Calculated properties

Ni6RuPt5 (space group Immm)
functional: DFT-r2SCAN
nearest-neighbour Ni–Pt distance: 2.58 Å
nearest-neighbour Ni–Ru distance: 2.60 Å

Sc3Ir2In3 (space group P-62m)
functional: DFT-r2SCAN
nearest-neighbour Sc–Ir distance: 2.77 Å
nearest-neighbour Ir–In distance: 2.94 Å

KAgBiF5 (space group C2/c)
functional: DFT-r2SCAN
nearest-neighbour Bi–F distance: 2.23 Å
nearest-neighbour Ag–F distance: 2.31 Å
nearest-neighbour K–F distance: 2.58 Å

CuAsS (space group R-3m)
functional: r²SCAN+rVV10
nearest-neighbour Cu–S distance: 2.23 Å
As–As nearest-neighbor distance: 2.50 Å